First-principles data

Within DFT-PBEsol, Bi substituting for Te in Mg3Cu2As2Te [P4/mmm] (1 in 4) is found to have a substitution energy of 1.42 eV. Bi on the Se site in Te2Se [C2, monoclinic] (1 out of 8) was studied in optB88-vdW, where its substitution energy equals 0.13 eV. Within SevenNet-l3i5 (machine-learned potential), Zr on the Ti site in dolomite-type BaB2TiO6 (1 out of 4) is found to have a substitution energy of -0.88 eV. Sb on the Sn site in cubic SnP (1 out of 16) was studied in r2SCAN+D3(BJ)-ATM+SOC (remark: doubtful: it includes the strain energy of another functional's geometry), where its substitution energy equals 0.33 eV. In on the Nb site in NbW3Te8 [Pm, monoclinic] (1 out of 4) was studied in MACE-MPA-0 (machine-learned potential) (remark: doubtful: it includes the strain energy of another functional's geometry), where its substitution energy equals 2.18 eV. P on the S site (site 5 of 8) in NbWMo2S8 [P1, triclinic] (1 out of 24) was studied in DFT-PBEsol (remark: doubtful: it includes the strain energy of another functional's geometry), where its substitution energy equals 1.81 eV. Cl substituting for O (site 5 of 5) in Ba2TiSnO6 [Pmm2] (1 in 24) was studied in DFT-PBE, where its substitution energy equals 2.98 eV. Ti on the Mn site (site 1 of 2) in triclinic Mn4Al11 (1 out of 8) was studied in DFT-PBE, where its substitution energy equals 0.38 eV. Sb on the Sn site in TiSnS4 [P3m1, trigonal] (1 out of 4) was studied in PBE+D3(BJ) (remark: doubtful), where its substitution energy equals 1.02 eV. Within LAK, substitutional Sn in Ge [P-3m1, trigonal] (1 out of 36) (remark: doubtful: it includes the strain energy of another functional's geometry) is found to have a substitution energy of 0.37 eV. Within DFT-PBEsol, Cl substituting for O in Ca4P2O [I4/mmm] (1 in 5) (remark: doubtful: it includes the strain energy of another functional's geometry) is found to have a substitution energy of 5.06 eV. Within r2SCAN+D3(BJ), P on the As site (site 1 of 2) in In2Al2AsSb3 [Pm, monoclinic] (1 out of 4) is found to have a substitution energy of 0.04 eV. Within SevenNet-l3i5+D3(BJ) (machine-learned potential), Cl on the S site in Ga4Te2SeS [P3m1, trigonal] (1 out of 4) is found to have a substitution energy of -0.18 eV. Within DFT (LDA), Ga on the Ge site in GeBiSbTe4 [R3m, rhombohedral] (1 out of 4) (remark: doubtful: it includes the strain energy of another functional's geometry) is found to have a substitution energy of -0.16 eV. Cd on the In site in InGaAlP3 [P3m1, trigonal] (1 out of 4) was studied in DFT-PBE, where its substitution energy equals 0.89 eV. Mn on the Si site in Ge6SiC [P3m1, trigonal] (1 out of 4) was studied in DFT-r2SCAN (remark: doubtful: it includes the strain energy of another functional's geometry), where its substitution energy equals 1.36 eV.